DFT results

a (010)-oriented Al2GaInSb4 surface [#8] (film thickness 8.8 Å) was studied in DFT (PBEsol), where its conduction band minimum below the vacuum level equals 4.09 eV.